FeCoPtNi (P4mm) / DFT-PBEsol / density of states within about 0.2 eV of the Fermi level 0.924 states/eV per atom / mean Fermi velocity 2.626 10⁵ m/s / spin polarisation near the Fermi level -63.61 % / largest spin moment on one atom 2.825 μB
LaAl2Ge2 (P-3m1) / DFT-PBEsol / density of states within about 0.2 eV of the Fermi level 0.363 states/eV per atom / Drude plasma energy (mean over directions) 4.394 eV / Drude plasma energy (in the basal plane) 5.176 eV / Drude plasma energy (along c) 2.083 eV / resistivity times mean free path, ρλ (mean over directions) 17.79 10⁻¹⁶ Ω m² / resistivity times mean free path, ρλ (in the basal plane) 13.20 10⁻¹⁶ Ω m²
orthorhombic Ti₂Nb₂CN₃ (Pmmm), +2% (100) biaxial strain, out-of-plane dimension fixed / DFT (LDA) (remark: doubtful: the k-mesh, or the interpolation on it, may be too coarse) / density of states within about 0.2 eV of the Fermi level 0.412 states/eV per atom
cubic ordered GaSb₀.₇₅P₀.₂₅ (P4̄3m) / DFT-PBE / density of states within about 0.2 eV of the Fermi level 0.022 states/eV per atom
GaBAs2 (P-6m2) / rev-vdW-DF2 / density of states within about 0.2 eV of the Fermi level 0.040 states/eV per atom
ScZn3C2 (P6/mmm) / WC (remark: doubtful) / density of states within about 0.2 eV of the Fermi level 0.428 states/eV per atom
monoclinic Pt₂PdNiSi₄ (Pm), +0.75% (001) biaxial strain / DFT (r2SCAN) / density of states within about 0.2 eV of the Fermi level 0.236 states/eV per atom
hexagonal MgCu₂HfO₄ (P6̄m2) / MS2 (remark: doubtful) / density of states within about 0.2 eV of the Fermi level 0.484 states/eV per atom
tetragonal Co₂HfGa₂ (I4/mmm) / DFT (LDA) / density of states within about 0.2 eV of the Fermi level 0.543 states/eV per atom
monoclinic AlB₄N₄Sb (Cm) / TPSS / density of states within about 0.2 eV of the Fermi level 0.140 states/eV per atom
cubic Sr₂MgIrO₆ (Fm3̄m), +2% (111) biaxial strain / DFT-PBE / density of states within about 0.2 eV of the Fermi level 0.705 states/eV per atom / energy relative to the unstrained cell 7.085 meV/atom / mean in-plane stress, positive in tension 4.583 GPa
Cr2GaC MAX phase (P63/mmc), -3% uniaxial strain along [1-100] / DFT-PBEsol / density of states within about 0.2 eV of the Fermi level 0.786 states/eV per atom / energy relative to the unstrained cell 9.950 meV/atom / uniaxial stress, positive in tension -9.835 GPa
rhombohedral niobium(IV) sulfide (NbS₂) (R3̄m) / rev-vdW-DF2 / density of states within about 0.2 eV of the Fermi level 0.589 states/eV per atom / mean Fermi velocity 4.374 10⁵ m/s / Drude plasma energy (mean over directions) 4.279 eV / Drude plasma energy (in the basal plane) 5.111 eV / Drude plasma energy (along c) 1.637 eV / resistivity times mean free path, ρλ (mean over directions) 13.57 10⁻¹⁶ Ω m²
CuIn2Bi2 (I4mm) / DFT-PBE / density of states within about 0.2 eV of the Fermi level 0.506 states/eV per atom
hexagonal ordered NiS₀.₅Se₀.₅ (P6̄m2) / DFT-PBEsol / density of states within about 0.2 eV of the Fermi level 0.622 states/eV per atom / mean Fermi velocity 3.846 10⁵ m/s
trigonal Ge₂Ga₂Te₅ (P3̄m1), +1% (0001) biaxial strain / rev-vdW-DF2 (remark: doubtful) / density of states within about 0.2 eV of the Fermi level 0.383 states/eV per atom / energy relative to the unstrained cell 1.187 meV/atom
hexagonal magnesium germanium nitride (MgGeN₂) (P6̄m2) / DFT (LDA) (remark: doubtful) / density of states within about 0.2 eV of the Fermi level 0.091 states/eV per atom
TaNbS5 (Amm2), at 3 GPa / DFT-PBE / density of states within about 0.2 eV of the Fermi level 0.563 states/eV per atom
cubic LaBi₃ (Pm3̄m) / TPSS / density of states within about 0.2 eV of the Fermi level 0.568 states/eV per atom
WC-type VN (P-6m2) / rSCAN (remark: doubtful) / density of states within about 0.2 eV of the Fermi level 0.103 states/eV per atom
rock-salt zirconium(III) nitride (Fm3̄m), uniaxial strain ∥ [110]: +2% / DFT-PBEsol / density of states within about 0.2 eV of the Fermi level 0.326 states/eV per atom / mean Fermi velocity 10.20 10⁵ m/s / energy relative to the unstrained cell 4.380 meV/atom / uniaxial stress, positive in tension 6.612 GPa
Fe3CoPt4 (C2/m), -0.5% uniaxial strain along [001] / DFT-PBE / density of states within about 0.2 eV of the Fermi level 0.645 states/eV per atom / spin polarisation near the Fermi level -40.16 % / largest spin moment on one atom 3.020 μB / energy relative to the unstrained cell 0.315 meV/atom / uniaxial stress, positive in tension -1.331 GPa
vanadium aluminium carbide MAX phase (P6₃/mmc) / DFT-PBEsol / density of states within about 0.2 eV of the Fermi level 0.550 states/eV per atom
cubic bismuth antimonide (BiSb) (F4̄3m) / DFT-PBE / density of states within about 0.2 eV of the Fermi level 0.493 states/eV per atom / mean Fermi velocity 5.163 10⁵ m/s / energy relative to the P21/m structure 220.6 meV/atom